baddeleyite (ZrO2), Al-F pair (AlZr–FO), charge +1, spin 1/2, on the O site with 3 Zr at a mean 2.09 Å, about C1 symmetry, nucleus: Zr with 7 O at 2.03 to 2.32 Å, 2.13 Å from the atom with the most spin
functional: r²SCAN on HSE06 geometries
remark: a lower, rearranged state exists
quadrupolar coupling constant of ⁹¹Zr: -28.4 MHz
net unpaired spin inside the atomic Voronoi polyhedron: -0.016 electrons

HfZrO4 in Pc, C-C pair (CO–CO), polar orthorhombic phase, Hf and Zr in alternate (001) planes, charge +1, spin 1/2, on the O site with 2 Hf and 2 Zr at a mean 2.19 Å and the O site with 2 Hf and 2 Zr at a mean 2.19 Å, about C1 symmetry, nucleus: Zr with 6 O at 1.97 to 2.43 Å and 2 C at 2.28 to 2.32 Å, 2.28 Å from the atom with the most spin
functional: DD-PBE0 on HSE06 geometries
remark: not checked against measurements; this charge is never the stable one
quadrupolar coupling constant of ⁹¹Zr: 70.1 MHz